DFT results

According to r2SCAN with a full core hole, an O atom (neighbours Ga at 1.83 Å (which has 4 O), Zn at 1.97 Å (5 O), In at 2.05 Å (5 O); 3.6 Å from the defect) at an O vacancy (charge 0; the missing O was bonded to 2 Ga and 2 Zn; nearest metals Ga at 1.3 Å, Zn at 1.8 Å, Zn at 2.0 Å, Ga at 2.4 Å and Ga at 3.2 Å) in amorphous oxide with a metal composition of In:Ga:Zn = 1:2:1 (smeared by 1 eV, energy axis anchored to the peak position measured for ZnO) (remark: not checked against measurements; a learned potential made the glass; includes a lasting rearrangement of the glass) has an O K-edge absorption intensity at the top of peak 1 of 4 (as a cross section) of 1.09 Mb, an oxygen K-edge photoabsorption cross section at peak 2 of 4 of 0.95 Mb, an O K-edge XANES peak cross-section (peak 3 of 4) of 0.50 Mb and an O K-edge NEXAFS peak height (absolute cross section, 4th of 4 peaks) of 0.38 Mb.
According to ωB97M-V//ωB97X-D3(BJ), the gas-phase dissociative electron attachment e⁻ + Nb(O)HEt2 → NbHEt2⁻ (rearranged) + O (remark: not checked against measurements) has a thermochemical threshold at 0 K of 7.16 eV.